Calculated properties

r2SCAN predicts that Mo₅Nb₃Ti (Imm2, No. 44) has a density of electronic states g(E) within roughly 0.4 eV on either side of the Fermi level of 0.796 states/eV per atom and a mixing energy relative to Nb₄Mo₅ and Ti₄Mo₅ in the I4/mmm structure of 5.481 meV/atom.
HSE06 gives an Au substitutional on Zn (AuZn) in ZnCu₇ (Fm3̄m, No. 225) (substituted fraction x = 1/4) a density of electronic states g(E) within roughly 0.4 eV on either side of the Fermi level of 0.218 states/eV per atom.